Computed values

Calculations on the (111) surface of antiperovskite Yb3SnO [Pm-3m] (ending in half a plane of O over Yb3Sn) with r2SCAN meta-GGA yield a work function φ of 3.49 eV.
With r2SCAN+rVV10, we obtain for Ba12Ga3O4(110) [Im-3, No. 204] (terminated by half a layer of Ba, with Ba beneath) a work function φ of 2.19 eV.
With r2SCAN meta-GGA, we obtain for Zr4N3(001) [I4/mmm, No. 139] (Zr-terminated, with 2 N beneath) a work function φ of 2.30 eV.
With r2SCAN meta-GGA, we obtain for ZrIn2(001) [I41/amd, No. 141] (In-terminated, with Zr beneath) a work function φ of 3.86 eV.
Calculations on cubic perovskite CsYbF3(111) (CsF3-terminated, with Yb beneath) with r2SCAN meta-GGA yield a work function φ of 2.81 eV.
With r2SCAN meta-GGA, we obtain for Sr2ScIrO6(11-1) [C2/m, No. 12] (O-terminated, with ScIrO2 beneath) a work function φ of 4.42 eV.
Calculations on the (001) surface of LaIr2GaSi [P4/nmm] (ending in half a plane of La over Ir) with r2SCAN meta-GGA yield a work function φ of 2.70 eV.
Calculations on La6SiP4(001) [Cmcm, No. 63] (LaSi-terminated, with La beneath) with r2SCAN+rVV10 yield a work function φ of 2.51 eV.